Computed values

* β-Si3N4(0001) surface bearing 6.0 OH and 6.0 NH per nm², with 0.7 HF per nm² adsorbed, 1.50 nm² supercell: r2SCAN+rVV10 (remark: the starting surface has a lower form) mean QTAIM (Bader) atomic charge in the starting surface, surface Si subsequently bonded to 1 added F 3.25 e, mean atoms-in-molecules (AIM) Bader charge after the modification for surface Si having 1 added F in its coordination shell 3.27 e, initial mean bond distance to back-bonded N neighbors, intact bonds, for surface Si that takes up 1 added F 1.724 Å, average length of the unbroken Si–N back bonds after surface modification, for surface Si atoms with 1 added F attached 1.711 Å
* GaN(10-10) with one F on each top Ga and one H on each top N, after 1.0 N per nm² are each replaced by 3 F, 0.99 nm² supercell: r2SCAN+rVV10 (remark: a rebuilt layer, which a real surface needn't reach) average Bader charge before modification on lifted surface Ga bonded to 2 added F 1.80 e, mean net Bader charge after modification, lifted surface Ga atoms bonded to 2 added F atoms 2.14 e